- R-3c TeO3(0001) on R-3 MgTiO3(0001): r²SCAN+rVV10 work of separation 2.48 J/m², shortest distance across 1.89 Å, interface dipole 2.66 eV
- RuO2(100) [P42/mnm]/Ta2AlC(0001) [P63/mmc], coincidence cell 2: r²SCAN+rVV10 work of separation 5.30 J/m², shortest distance across 1.93 Å, contact potential 0.638 eV